DFT results

formula; space group; functional; result
O8PbSrU2; R-3m, no. 166; DFT-r2SCAN; electron mass (in the ab plane) 2.8 m_e
Br4Cl2Rb2Ta; C2/m, no. 12; r2SCAN+rVV10; "electrons per atom (filled shells, Rb 4p) 6.0; band centre from the valence band top (filled shells, Rb 4p) -11.40 eV; electrons per atom (filled shells, Ta 5d) 3.4; electrons per atom (filled shells, Br 4p) 5.5; band centre from the valence band top (filled shells, Br 4p) -3.51 eV; electrons per atom (filled shells, Cl 3p) 5.4"